[MACE-MPA-0 (machine-learned potential)] tetragonal Pt₅Mg (space group P4/mmm, tetragonal): ΔH_f = -0.3 eV atom⁻¹
[r2SCAN+rVV10] NbRu3Co2 (space group P-6m2): ΔH_f = 0.2 eV atom⁻¹
[RPA@r2SCAN] rhombohedral NaBiSe₂ (space group R3m, rhombohedral): ΔH_f = -0.8 eV atom⁻¹
[r2SCAN] monoclinic NaGeH (space group P2₁/m, monoclinic): ΔH_f = -0.2 eV atom⁻¹
[PBEsol] monoclinic ordered Al₀.₅In₁.₅SnS (space group C2, monoclinic): ΔH_f = -0.2 eV atom⁻¹
[optB86b-vdW] monoclinic Cu₂CdGeSe₃Te (space group Cm, monoclinic) (remark: doubtful: it includes the strain energy of another functional's geometry): ΔH_f = -0.3 eV atom⁻¹
[HSE06] Sn2Se3 (space group R-3m) (remark: doubtful: it includes the strain energy of another functional's geometry): ΔH_f = -0.3 eV atom⁻¹
[PBEsol] half-Heusler ZrIrAs: ΔH_f = -0.9 eV atom⁻¹
[PET-OMat-S (machine-learned potential)] orthorhombic BaAl₂Se₄ (space group Cccm, orthorhombic): ΔH_f = -1.3 eV atom⁻¹
[HSE06] MgHfGa2 (space group P4/mmm): ΔH_f = -0.4 eV atom⁻¹
[LAK] tetragonal NbIr₂Ga (space group I4/mmm, tetragonal) (remark: doubtful: it includes the strain energy of another functional's geometry): ΔH_f = -0.7 eV atom⁻¹
[SCAN] orthorhombic ordered Na₀.₈Li₀.₂I (space group Immm, orthorhombic) (remark: doubtful: it includes the strain energy of another functional's geometry): ΔH_f = -1.6 eV atom⁻¹